[r2SCAN, for its lowest face] tetragonal Sc29Y2BaS32 (space group P4/mmm, tetragonal): surface energy = 0.39 J/m^2
[r2SCAN+rVV10, for its lowest face] monoclinic CdHg4Te5 (space group P2_1, monoclinic): surface energy = 0.08 J/m^2, E_vac − E_VBM for this surface = 5.12 eV
[r2SCAN+rVV10, for its lowest face] orthorhombic Al2Zn12LiCs (space group Amm2, orthorhombic): surface energy = 0.31 J/m^2, work function Φ = 1.83 eV
[r2SCAN+rVV10, for its lowest face] trigonal Mg10C9N18BrCl (space group P3m1, trigonal): surface energy = 0.13 J/m^2
[r2SCAN, for its lowest face] tetragonal SrLi2C3 (space group I4/mmm, tetragonal): surface energy = 0.89 J/m^2, E_vac − E_VBM for this surface = 2.30 eV
[r2SCAN, for its lowest face] trigonal SnGe6As (space group P-3m1, trigonal): surface energy = 0.12 J/m^2, E_vac − E_VBM for this surface = 4.88 eV
[r2SCAN+rVV10, for its lowest face] hexagonal Ti28CsB32O8N8 (space group P-6m2, hexagonal): surface energy = 0.31 J/m^2, work function Φ = 1.71 eV
[r2SCAN, for its lowest face] tetragonal InW8V (space group I4/mmm, tetragonal): surface energy = 0.53 J/m^2, work function Φ = 3.59 eV
[r2SCAN+D4, for its lowest face] rhombohedral AuBi4Te3 (space group R-3m, rhombohedral): surface energy = 0.24 J/m^2, work function Φ = 4.13 eV
[r2SCAN, for its lowest face] cubic silicon(IV) oxide (space group Ia-3d, cubic): surface energy = 0.72 J/m^2, E_vac − E_VBM for this surface = 8.55 eV
[r2SCAN+rVV10, for its lowest face] Ca5Te3 (space group P4/nmm): surface energy = 0.37 J/m^2, work function Φ = 2.86 eV
[r2SCAN, for its lowest face] orthorhombic vanadium(II) oxide (space group Pmmn, orthorhombic): surface energy = 1.40 J/m^2, E_vac − E_VBM for this surface = 1.98 eV
[r2SCAN+rVV10, for its lowest face] trigonal Nb3In2HS6 (space group P-3c1, trigonal): surface energy = 0.21 J/m^2, work function Φ = 3.59 eV
[r2SCAN+rVV10, for its lowest face] KCa4Hg2TlC16 (space group P-3m1): surface energy = 0.31 J/m^2, work function Φ = 3.12 eV
[r2SCAN+rVV10, for its lowest face] tetragonal Zn5Cs2Te6 (space group P-4m2, tetragonal): surface energy = 0.17 J/m^2, E_vac − E_VBM for this surface = 1.19 eV
[r2SCAN+rVV10, for its lowest face] KLa4Ti12Bi18 (space group Cmmm): surface energy = 0.24 J/m^2, work function Φ = 2.89 eV
[r2SCAN, for its lowest face] hexagonal Pb2Zr5B8 (space group P-6m2, hexagonal): surface energy = 0.26 J/m^2, work function Φ = 4.58 eV
[r2SCAN, for its lowest face] tetragonal HgY5LaN6 (space group P4/nmm, tetragonal): surface energy = 0.27 J/m^2, work function Φ = 3.86 eV
[r2SCAN, for its lowest face] rhombohedral Ti12Li8B32F (space group R-3m, rhombohedral): surface energy = 0.27 J/m^2, work function Φ = 3.17 eV
[r2SCAN, for its lowest face] hexagonal Sn2Hf11N10 (space group P-6m2, hexagonal): surface energy = 0.33 J/m^2, work function Φ = 4.94 eV
[r2SCAN+rVV10, for its lowest face] tetragonal BiSn2Ga (space group I-42d, tetragonal): surface energy = 0.56 J/m^2, work function Φ = 4.12 eV
[r2SCAN, for its lowest face] Li5Ta6Se12 (space group P-31m): surface energy = 0.35 J/m^2, work function Φ = 2.80 eV
[r2SCAN, for its lowest face] monoclinic Ta2HfCa2Tl2O10 (space group P2_1/c, monoclinic): surface energy = 0.08 J/m^2, E_vac − E_VBM for this surface = 5.56 eV
[r2SCAN, for its lowest face] KSrTiTaN4 (space group P4/nmm): surface energy = 0.34 J/m^2, work function Φ = 2.28 eV
[r2SCAN, for its lowest face] triclinic V19S36 (space group P1, triclinic): surface energy = 0.14 J/m^2, work function Φ = 5.85 eV
[r2SCAN, for its lowest face] hexagonal Sn2AlTi4N2 (space group P-6m2, hexagonal): surface energy = 0.31 J/m^2, work function Φ = 4.86 eV
[r2SCAN+rVV10, for its lowest face] monoclinic Sc21KTe32 (space group P2/m, monoclinic): surface energy = 0.12 J/m^2, E_vac − E_VBM for this surface = 4.81 eV
[r2SCAN+rVV10, for its lowest face] rhombohedral Cu2Sr8Li2NaSi4Cl5 (space group R-3m, rhombohedral): surface energy = 0.39 J/m^2, work function Φ = 2.11 eV
[r2SCAN, for its lowest face] rhombohedral Zr2CN (space group R-3m, rhombohedral): surface energy = 1.60 J/m^2, work function Φ = 2.75 eV
[r2SCAN+rVV10, for its lowest face] Ba4N2I (space group R-3m): surface energy = 0.31 J/m^2, work function Φ = 1.95 eV
[r2SCAN, for its lowest face] tetragonal Nb2Sr3O7 (space group I4/mmm, tetragonal): surface energy = 0.85 J/m^2
[r2SCAN+rVV10, for its lowest face] orthorhombic TlNb8Hf4Si12Sb8Te4 (space group Cmmm, orthorhombic): surface energy = 0.28 J/m^2, work function Φ = 3.33 eV